Computed values

* NbRuRhAu (Pmmm, no. 47): DFT-r2SCAN interband ε2 (0.5 eV) 36, interband ε2 (0.75 eV) 36, interband ε2 (1 eV) 37, interband ε2 (1.25 eV) 45, interband ε2 (1.5 eV) 56, interband ε2 (2 eV) 43
* V₆CS₂ (C2/m, no. 12): DFT-r2SCAN bulk modulus 213 GPa